{"formula": "NaSr₂AsO", "sg": "P4/mmm", "xc": "LDA", "electron effective mass m* [m₀]": 0.17}
{"formula": "CuPt₄", "sg": "I4/m", "xc": "EAM (force field)", "lowest optical-branch frequency at the BZ center (negative for an imaginary mode) [cm⁻¹]": 93.60}
{"formula": "NaAgCdSiTe₄", "sg": "I-4", "case": "at the lattice parameters of NaAgZnSiTe₄", "xc": "HSE06", "average nearest-neighbor distance [Å]": 2.629, "average Cd-site bond length (4 nearest neighbors) [Å]": 2.809}
{"formula": "LiInSe₂", "sg": "I-42d", "case": "at the lattice parameters of LiGaSe₂", "xc": "HLE17", "calculated Eg^dir [eV]": 2.560, "measured": "unstrained LiInSe2 (Pna21): band gap = 2.86 eV"}